With r²SCAN + spin-orbit coupling, we obtain for electrons in ZnCo2Se4 (Fd-3m) (remark: The undoped crystal's own electrons and holes change the coefficient by 10 μV/K or more up to 10¹⁸ per cm³ at 300 K, up to 10¹⁹ at 600 K and up to 10²⁰ at 900 K, and the second set's often at heavier doping and lower temperature too. Those values hang on the gap, and on giving electrons and holes the same relaxation time. r2SCAN usually makes a gap too narrow. HSE06 gives these bands a gap of 0.91 eV) a Seebeck coefficient at 300 K and a carrier concentration of 1e+18 cm⁻³ of -594 uV/K, a Seebeck coefficient at 300 K and a carrier concentration of 1e+19 cm⁻³ of -412 uV/K, a Seebeck coefficient at 300 K and a carrier concentration of 1e+20 cm⁻³ of -227 uV/K and a Seebeck coefficient at 300 K and a carrier concentration of 1e+21 cm⁻³ of -89 uV/K.